DFT results

| Crystal | System | Method | Remark | Quadrupole coupling C_Q of ¹⁷O [MHz] |
|---|---|---|---|---|
| amorphous InGaZnO4 of low density (5.24 g/cm³) | O atom (bonded to 2 Ga and 1 Zn; 1.96 Å from the defect) at interstitial H (charge -1; as a hydroxyl; nearest metals Ga at 2.5 Å, Ga at 2.7 Å, In at 2.7 Å, Ga at 3.3 Å and Zn at 3.3 Å) | LAK on r2SCAN geometries | such values missed their lab check; a learned potential made the glass; metals trap two of the electrons, and in HSE06 such forms are almost never as stable as charge +1; includes a lasting rearrangement of the glass | -3.54 |